Calculated properties

Ag2BaGeS4 in I-42m by an optimally tuned hybrid (PBE-based) → tuned short-range exact-exchange admixture 28.2 %, spread of the Wannier function used for tuning 2.45 Å²
Rh3B in Cmcm, (023) surface by DFT (r2SCAN) → surface energy per unit area 2.07 J/m^2
(10-10) Ga2Ti6N surface in P-3m1 by DFT (r2SCAN) → surface energy per unit area 1.89 J/m^2
Zn8Ca7SrO16 in Cm by r2SCANh → formation energy -2.39 eV/atom